DFT results

formula  symmetry  theory  remark  ΔE_f [eV/atom]  experiment
BaCO3  C2/m  SCAN  doubtful: it includes the strain energy of another functional's geometry  -2.45  BaCO3 (witherite, Pnma): formation enthalpy -1219 kJ/mol (298 K)
Sn2AlAgNa4  C2/m  DFT (PBEsol)  -  -0.14  -
In2Ga2SSe3  P3m1  PET-OMAD-S (machine-learned potential)  doubtful: it includes the strain energy of another functional's geometry  -0.51  -
SnSi3C4  P-43m  r2SCAN meta-GGA  -  0.01  -
ordered Sc0.5In0.5N  P4/mmm  MS2  doubtful: it includes the strain energy of another functional's geometry  -0.88  -
NbZrN2  P3m1  PET-MAD-S 1.6 (machine-learned potential)  -  -1.55  -
MgSiSb2  Pna21  DFT (PBEsol)  -  -0.01  -
NiO2  Fd-3m  vdW-DF2  -  -0.94  -
Sn2SSe  Pmm2  optB88-vdW  doubtful: it includes the strain energy of another functional's geometry  -0.53  -
V3WAs4  P-3m1  DFT (PBE)  doubtful: it includes the strain energy of another functional's geometry  -0.29  -
ordered ZnS0.5Se0.5  P3m1  DFT (PBE)  -  -0.74  -
Ni3CoGe8  P4/mmm  r2SCAN meta-GGA  doubtful: it includes the strain energy of another functional's geometry  -0.10  -